Computed values

ωB97M-V//ωB97X-D3(BJ) gives the gas-phase dissociation As(tBu)⁻ → As⁻ + tBu (remark: not checked against measurements) a dissociation energy at 0 K of 2.18 eV.
ωB97M-V//ωB97X-D3(BJ) predicts that loss of Cl⁻ from gaseous SF4Cl⁻ to give SF4 (remark: not checked against measurements) has a dissociation energy at 0 K of 0.96 eV.
ωB97M-V//ωB97X-D3(BJ) gives the gas-phase dissociation W(NtBu)⁺ → W + NtBu⁺ (rearranged) (remark: not checked against measurements; unsure, as CCSD(T) disagrees; a ground state's spin is unsure) a dissociation energy at 0 K of 4.63 eV.
ωB97M-V//ωB97X-D3(BJ) gives the gas-phase dissociation SnMe3(OCH2CF3)⁺ → SnMe3⁺ + OCH2CF3 (remark: not checked against measurements) a dissociation energy at 0 K of 1.19 eV.
ωB97M-V//ωB97X-D3(BJ) predicts that the gas-phase dissociation BMe(NMe2)2⁺ → B(NMe2)2 + CH3⁺ (remark: not checked against measurements) has a dissociation energy at 0 K of 6.57 eV.
ωB97M-V//ωB97X-D3(BJ) predicts that the gas-phase dissociation BeS⁻ → Be + S⁻ (remark: not checked against measurements) has a dissociation energy at 0 K of 3.38 eV.
ωB97M-V//ωB97X-D3(BJ) predicts that the gas-phase dissociation GeMe3Br⁺ → GeMe3 + Br⁺ (remark: not checked against measurements) has a dissociation energy at 0 K of 6.07 eV.
ωB97M-V//ωB97X-D3(BJ) gives removal of one neutral hydrogen atom from gaseous MoHCl4⁻ to leave MoCl4⁻ (remark: not checked against measurements) a dissociation energy at 0 K of 2.00 eV.
ωB97M-V//ωB97X-D3(BJ) gives the gas-phase dissociation InMeBr2⁻ → InBr2 + CH3⁻ (remark: not checked against measurements) a dissociation energy at 0 K of 4.24 eV.
ωB97M-V//ωB97X-D3(BJ) predicts that the gas-phase dissociation Hf(NMe2)2(OiPr)⁻ → Hf(NMe2)2 + OiPr⁻ (remark: not checked against measurements) has a dissociation energy at 0 K of 3.42 eV.
ωB97M-V//ωB97X-D3(BJ) gives gas-phase cleavage of the parent ion TiOCl2⁺ into the fragment ion TiOCl⁺ and atomic Cl (remark: not checked against measurements) a dissociation energy at 0 K of 1.46 eV.
ωB97M-V//ωB97X-D3(BJ) predicts that the gas-phase dissociation GeMe3(acac)⁻ → GeMe2(acac)⁻ (rearranged) + CH3 (acac: acetylacetonato) (remark: not checked against measurements; the ion is at best metastable) has a dissociation energy at 0 K of 1.13 eV.
ωB97M-V//ωB97X-D3(BJ) gives loss of Cl⁻ from gaseous WClBr⁻ to give WBr (remark: not checked against measurements; a ground state's spin is unsure; the ion may have a lower form) a dissociation energy at 0 K of 2.84 eV.
ωB97M-V//ωB97X-D3(BJ) predicts that the gas-phase dissociation SiMe3(acac)⁻ → SiMe2(acac) + CH3⁻ (acac: acetylacetonato) (remark: not checked against measurements) has a dissociation energy at 0 K of 2.09 eV.
ωB97M-V//ωB97X-D3(BJ) gives loss of C2H4 from gas-phase Mo(C2H4)(CO)2⁺ to form Mo(CO)2⁺ (remark: not checked against measurements; a ground state's spin is unsure) a dissociation energy at 0 K of 1.49 eV.
ωB97M-V//ωB97X-D3(BJ) gives the gas-phase dissociation Sn(acac)2⁻ → Sn(acac)⁻ + acac (acac: acetylacetonato) (remark: not checked against measurements; a ground state's spin is unsure) a dissociation energy at 0 K of 3.55 eV.
ωB97M-V//ωB97X-D3(BJ) gives the gas-phase dissociation HfCl(NMe2)3⁺ → HfCl(NMe2)2 + NMe2⁺ (remark: not checked against measurements; a ground state's spin is unsure; the ion is taken intact, though it has a lower isomer) a dissociation energy at 0 K of 5.57 eV.
ωB97M-V//ωB97X-D3(BJ) gives the gas-phase dissociation RhCp(CO)(SMe2)⁻ → Rh(CO)(SMe2) + Cp⁻ (remark: not checked against measurements) a dissociation energy at 0 K of 1.47 eV.
ωB97M-V//ωB97X-D3(BJ) gives the gas-phase dissociation GaH2Br⁺ → GaH2 + Br⁺ (remark: not checked against measurements) a dissociation energy at 0 K of 5.52 eV.
ωB97M-V//ωB97X-D3(BJ) predicts that loss of N2 from gas-phase Fe(CO)3(N2)⁺ to form Fe(CO)3⁺ (remark: not checked against measurements; far from the other functionals; a ground state's spin is unsure) has a dissociation energy at 0 K of 0.67 eV.
ωB97M-V//ωB97X-D3(BJ) predicts that the gas-phase dissociation [(InH3)2]⁻ (rearranged) → InH3⁻ + InH3 (remark: not checked against measurements) has a dissociation energy at 0 K of 1.32 eV.
ωB97M-V//ωB97X-D3(BJ) predicts that the gas-phase dissociation PHBr2⁺ → PHBr + Br⁺ (remark: not checked against measurements) has a dissociation energy at 0 K of 4.95 eV.
ωB97M-V//ωB97X-D3(BJ) predicts that the gas-phase dissociation BH2(SiMe3)⁻ → BH2⁻ + SiMe3 (remark: not checked against measurements; a ground state's spin is unsure) has a dissociation energy at 0 K of 4.15 eV.
ωB97M-V//ωB97X-D3(BJ) predicts that the gas-phase reaction Rh(OAc)3⁻ → Rh(OAc)2⁻ + OAc (remark: not checked against measurements) has a dissociation energy at 0 K of 3.35 eV.